| Formula | Symmetry | Functional | Theoretical density [g/cm³] | ΔE vs. competing phases [meV/atom] | E_coh [eV per atom] | Density of states at the Fermi level [per eV per atom] |
|---|---|---|---|---|---|---|
| LaAlSi | I41md | r2SCAN | 4.67 | -56 | 4.81 | 0.11 |